Calculated properties

underdense amorphous InGaZnO₄ of density 5.53 g/cm³, In atom (neighbours O at 2.06, 2.06, 2.11, 2.13 and 2.23 Å; H at 2.11 Å; nearest metal Zn at 3.11 Å; 2.11 Å from the defect) at interstitial H (charge 0; as H on metal; nearest metals In at 2.1 Å, In at 2.7 Å, In at 2.8 Å, Zn at 3.0 Å and In at 3.4 Å) / HSE06 on r2SCAN geometries (remark: a learned potential made the glass; this form is never the stable one in HSE06) / s contribution to the local spin moment in the PAW sphere: -0.009 electrons / p-projected spin density integrated over the atomic PAW sphere: -0.001 electrons / local d spin magnetization in the PAW sphere: 0.011 electrons